We ran DFT (PBE) on monoclinic Pb5SnS4Se2 (C2/m, #12) and found that its volume per atom is 27.7 Å3/atom.